DFT results

compound; symmetry; case; functional; result
Bi6SnO12; R-3, No. 148; (0001) face; r2SCAN meta-GGA; WF 5.7 eV
Ti3SnO8; P2; -; the Bethe-Salpeter equation (on r2SCAN's bands); "Bethe-Salpeter binding energy E_b of the first singlet exciton 0.494 eV; energy of the lowest singlet exciton relative to the lowest triplet 49.2 meV; lowest bright exciton oscillator strength for optimally polarised light 4.4 per nm³; total oscillator strength density of the lowest-lying bright exciton 1.46 per nm³; energy of the first non-dark singlet exciton relative to the lowest singlet 0.000 meV; energy of the first bright exciton relative to the lowest singlet exciton 0.000 meV"
ErBiCl6; C2, No. 5; -; r2SCAN, static, by perturbation theory; "maximum static SHG coefficient for parallel polarizations 0.35 pm/V; powder-averaged static SHG coefficient 0.22 pm/V"
Li4UO5; I4/m, No. 87; temperature: 300; Boltzmann equation in PET-OMat, on a structure that the potential relaxed and DFT didn't; phonon ⟨Γ/ω⟩ at 300 K (MLIP, BTE) 12.74 %
AlSe; R3m; (0001) surface; r2SCAN+rVV10; surface energy per unit area 0.1 J/m²
Ru6Al5As; Immm, No. 71; -; r2SCAN meta-GGA; K_0 226 GPa
Nb8Fe; R-3, No. 148; -; r2SCAN+rVV10; net spin moment 0.0 Bohr magnetons per atom
LiSnF3; R3m, No. 160; -; r2SCAN+rVV10; ΔE_f -2.7 eV per atom
Sb3AsS6; Pmc2_1, No. 26; -; r2SCAN+rVV10; "rigidity modulus 17 GPa; modulus of elasticity in tension 41 GPa"
Mn4FeAl5; P4/mmm, No. 123; -; r2SCAN meta-GGA; "maximum magnetic moment on an individual atom 3.15 Bohr magnetons; μ_0M 0.00 T; absolute spin polarisation at the Fermi level 0.00 %; energy by which FM order is favored over the best competing order -40 meV per magnetic atom"
MgCd2(PO4)2; P-1, No. 2; -; r2SCAN+U; "mass per unit volume 4.36 g cm⁻³; energy relative to competing phases 31 meV per atom"
Sc3Te2S2; C2/m, No. 12; -; r2SCAN+rVV10; K_0 63 GPa
Bi2ScS4Cl; C2/m; -; HSE06 hybrid DFT; calculated energy band gap 2.5 eV
Ti2Ni3Cu3; Pmm2, No. 25; -; r2SCAN meta-GGA; cell volume per atom 12 Å³/atom
Nb2Mn3Al; P6_3/mmc, No. 194; -; r2SCAN+rVV10; cell volume per atom 15 Å³/atom
Sr3CuNb2O9; C2/m; -; r2SCAN meta-GGA; K_0 145 GPa